DFT results

MACE-MPA-0 (machine-learned potential) predicts that cubic perovskite TlNiF3 (Pm-3m) (+2% biaxial strain in the (110) plane) has a strain energy of 4.266 meV per atom and an average of the two in-plane principal stresses (tension taken as positive) of 2.348 GPa.